DFT results

rhombohedral Sr6YGa(BO3)6 in R-3, No. 148 / harmonic phonons in HSE06 (as a correction to r²SCAN's) / HSE06 rms displacement of Sr along one axis at 298 K: 0.087 Å / Sr phonon band center from HSE06: 133 cm-1
Sr2CuMnO3S in P4/nmm / r2SCAN meta-GGA / mean absorption cross section per unit volume of a small sphere in water at wavelengths from 400 to 700 nm: 3.2 μm² per μm³
cubic MgRhBi in F-43m, No. 216 / r²SCAN+rVV10 / atomic volume: 21 Å³/atom
cubic LiThIr4 in F-43m, No. 216 / r2SCAN meta-GGA / calculated band gap: 0.0 eV
tetragonal Zr4Ru (210) surface in I4/m, No. 87 / r2SCAN meta-GGA / E_vac − EF: 4.0 eV
orthorhombic La3Sn4 in Cmcm, No. 63 / r2SCAN meta-GGA / atomic volume: 31 Å³/atom
rhombohedral MgNiGe2O6 in R3, No. 146 / derived from displacements and Berry phases for the dielectric response (r²SCAN+U) / mean polar phonon frequency: 389 cm-1
tetragonal Ti3Si in P42/n, No. 86 / GGA-PBEsol / shear modulus of elasticity: 64 GPa / tensile modulus: 166 GPa